Calculated properties

Formula, Space group, Method, Largest shear thickness coupling k2 [%], Largest clamped film e31f [C/m²], Largest harvesting figure [GPa]
SrSiO₃, "P2₁2₁2₁, no. 19", DFT (r2SCAN), 0.6, 0.18, 0.38
Ag₂CuAsO₄, "P1, no. 1", DFT (r2SCAN), 7.1, 0.80, 5.8
BeGeAsP, "I2₁2₁2₁, no. 24", DFT (r2SCAN), 0.3, 0.15, 0.2
defect chalcopyrite MnGa₂S₄, -, r2SCAN and HSE06, 0.9, 0.20, 0.5
Ta₂NiRuSn₂, "I4̄2d, no. 122", DFT (r2SCAN), 3.6, 1.05, 4.0
zinc-blende InP, "F4̄3m, no. 216", r2SCAN+rVV10 and r2SCAN, 0.0, 0.04, 0
kesterite Ag₂ZnSnTe₄, -, r2SCAN+rVV10 and r2SCAN, 0.4, 0.11, 0.1
MgGa₂Te₃Se, "P1, no. 1", r2SCAN+rVV10 and r2SCAN, 0.6, 0.13, 0.18
Ba₃Zn₃(TeO₆)(PO₄)₂, "P321, no. 150", DFT (r2SCAN), 6.4, 0.66, 4.5
LiGaSe₂, "Pna2₁, no. 33", DFT (r2SCAN), 0.8, 0.15, 0.29
La2Be2GeO7, P-421m, DFT (r2SCAN), 0.4, 0.23, 0.54
AgZnGaS3, Cm, DFT (r2SCAN), 2.0, 0.28, 0.9